Simulation summary

## hexagonal Cr1 Ni3 (No. 187)
MEAM (force field) results
bulk modulus B: 182 GPa

## rhombohedral Bi1 Pd1 Pt3 Sb7 (No. 146)
MACE-MPA-0 (machine-learned potential) results
bulk modulus B: 87 GPa